Co5Pt in Cmmm by r²SCAN -> mean Bader basin volume (Co) 10.6 Å³, mean Bader basin volume (Pt) 17.2 Å³
C₁₃H₁₃F₃N₂O₄S in P1̄ by r²SCAN+rVV10 -> mean Bader basin volume (C) 9.4 Å³, mean Bader basin volume (H) 5.9 Å³, mean Bader basin volume (O) 17.8 Å³, mean Bader basin volume (N) 10.8 Å³, mean Bader basin volume (S) 4.7 Å³, mean Bader basin volume (F) 14.5 Å³
Ti₂AlN in R3m by r²SCAN -> mean Bader basin volume (Ti) 10.4 Å³, mean Bader basin volume (Al) 20.4 Å³, mean Bader basin volume (N) 11.1 Å³
ScNi₂ in Fd3̄m by r²SCAN -> mean Bader basin volume (Sc) 10.7 Å³, mean Bader basin volume (Ni) 14.7 Å³
NbCoPt₂ in Pmmn by r²SCAN -> mean Bader basin volume (Nb) 11.9 Å³, mean Bader basin volume (Co) 11.0 Å³, mean Bader basin volume (Pt) 18.0 Å³
Fe₄Ni₇Ir in P1̄ by r²SCAN -> mean Bader basin volume (Fe) 10.5 Å³, mean Bader basin volume (Ni) 11.1 Å³, mean Bader basin volume (Ir) 16.8 Å³
Hf₂GeP in P6₃/mmc by r²SCAN -> mean Bader basin volume (Hf) 14.1 Å³, mean Bader basin volume (Ge) 24.9 Å³, mean Bader basin volume (P) 23.2 Å³
AgNO3 in R3c by r²SCAN -> mean Bader basin volume (Ag) 18.7 Å³, mean Bader basin volume (N) 5.8 Å³, mean Bader basin volume (O) 12.8 Å³
HfCuAl5 in P4/mmm by r²SCAN -> mean Bader basin volume (Hf) 16.9 Å³, mean Bader basin volume (Cu) 24.9 Å³, mean Bader basin volume (Al) 14.6 Å³
Sc5Co2Rh in I4/mcm by r²SCAN -> mean Bader basin volume (Sc) 12.6 Å³, mean Bader basin volume (Co) 23.5 Å³, mean Bader basin volume (Rh) 37.3 Å³
Na₃Sr₃Bi₂Sb in P6̄2m by r²SCAN+rVV10 -> mean Bader basin volume (Na) 10.6 Å³, mean Bader basin volume (Sr) 23.4 Å³, mean Bader basin volume (Bi) 62.6 Å³, mean Bader basin volume (Sb) 65.6 Å³
PbRe₂O₆ in R3̄m by r²SCAN -> mean Bader basin volume (Pb) 23.1 Å³, mean Bader basin volume (Re) 10.2 Å³, mean Bader basin volume (O) 12.3 Å³
Li₂FeV(P₂O₇)₂ in P1 by r²SCAN+U -> mean Bader basin volume (Li) 3.5 Å³, mean Bader basin volume (Fe) 7.5 Å³, mean Bader basin volume (V) 8.0 Å³, mean Bader basin volume (P) 2.8 Å³, mean Bader basin volume (O) 15.9 Å³
ScMn₆As₄ in P6̄m2 by r²SCAN -> mean Bader basin volume (Sc) 11.8 Å³, mean Bader basin volume (Mn) 12.7 Å³, mean Bader basin volume (As) 22.6 Å³
MgTiRhIr in F-43m by r²SCAN -> mean Bader basin volume (Mg) 4.8 Å³, mean Bader basin volume (Ti) 9.0 Å³, mean Bader basin volume (Rh) 20.2 Å³, mean Bader basin volume (Ir) 24.2 Å³
Pt₃In₂Bi in Cmcm by r²SCAN -> mean Bader basin volume (Pt) 22.9 Å³, mean Bader basin volume (In) 17.8 Å³, mean Bader basin volume (Bi) 22.4 Å³
YPS₄ in C2/m by r²SCAN+rVV10 -> mean Bader basin volume (Y) 15.0 Å³, mean Bader basin volume (P) 10.2 Å³, mean Bader basin volume (S) 30.9 Å³
Rb₅ScO₄ in Pmmn by r²SCAN -> mean Bader basin volume (Rb) 26.9 Å³, mean Bader basin volume (Sc) 10.7 Å³, mean Bader basin volume (O) 21.3 Å³
CaY₃Zn₄ in P4/mmm by r²SCAN -> mean Bader basin volume (Ca) 14.4 Å³, mean Bader basin volume (Y) 17.9 Å³, mean Bader basin volume (Zn) 28.8 Å³
TiNb14Sn in P4/mmm by r²SCAN -> mean Bader basin volume (Ti) 12.0 Å³, mean Bader basin volume (Nb) 18.3 Å³, mean Bader basin volume (Sn) 23.3 Å³
Ba4ScIr3O12 in R-3m by r²SCAN -> mean Bader basin volume (Ba) 22.2 Å³, mean Bader basin volume (Sc) 8.2 Å³, mean Bader basin volume (Ir) 11.4 Å³, mean Bader basin volume (O) 12.4 Å³
Sr₂Sn₃Ge in Pmm2 by r²SCAN -> mean Bader basin volume (Sr) 21.7 Å³, mean Bader basin volume (Sn) 37.8 Å³, mean Bader basin volume (Ge) 32.4 Å³
BaY₂S₄ in Pnma by r²SCAN+rVV10 -> mean Bader basin volume (Ba) 25.6 Å³, mean Bader basin volume (Y) 14.5 Å³, mean Bader basin volume (S) 30.9 Å³
Sr₂PtBiN in P4/mmm by r²SCAN+rVV10 -> mean Bader basin volume (Sr) 19.3 Å³, mean Bader basin volume (Pt) 27.3 Å³, mean Bader basin volume (Bi) 44.1 Å³, mean Bader basin volume (N) 13.7 Å³
CsScGeCl6 in P312 by r²SCAN+rVV10 -> mean Bader basin volume (Cs) 38.9 Å³, mean Bader basin volume (Sc) 9.7 Å³, mean Bader basin volume (Ge) 16.1 Å³, mean Bader basin volume (Cl) 33.1 Å³
La₂AuIn₈ in P4/mmm by r²SCAN -> mean Bader basin volume (La) 23.6 Å³, mean Bader basin volume (Au) 25.8 Å³, mean Bader basin volume (In) 26.9 Å³
W₂IrPt in Pmm2 by r²SCAN -> mean Bader basin volume (W) 13.3 Å³, mean Bader basin volume (Ir) 16.8 Å³, mean Bader basin volume (Pt) 16.8 Å³
Ti₂W₂Mn in I4/mmm by r²SCAN -> mean Bader basin volume (Ti) 10.7 Å³, mean Bader basin volume (W) 19.1 Å³, mean Bader basin volume (Mn) 18.0 Å³
Ti₆InSb in Amm2 by r²SCAN -> mean Bader basin volume (Ti) 14.6 Å³, mean Bader basin volume (In) 26.7 Å³, mean Bader basin volume (Sb) 29.3 Å³
PbInNpCl6 in P-31c by r²SCAN+U -> mean Bader basin volume (Pb) 24.7 Å³, mean Bader basin volume (In) 33.6 Å³, mean Bader basin volume (Np) 21.4 Å³, mean Bader basin volume (Cl) 36.7 Å³
PuBrCl₃ in Cmcm by r²SCAN+rVV10 -> mean Bader basin volume (Pu) 18.7 Å³, mean Bader basin volume (Br) 38.1 Å³, mean Bader basin volume (Cl) 31.2 Å³
Y₃AgAu in Cmcm by r²SCAN -> mean Bader basin volume (Y) 20.3 Å³, mean Bader basin volume (Ag) 29.9 Å³, mean Bader basin volume (Au) 34.2 Å³